compound  space group  theory  direction-averaged hole mass mh (harmonic mean) [m₀]
bismuth(III) sulfide  Pccn, #56  PBEsol  0.435